Simulation summary

We ran WC on ordered AuGa1.5Al1.5 (P-4m2) and found that its calculated band gap E_g is 0.0 eV.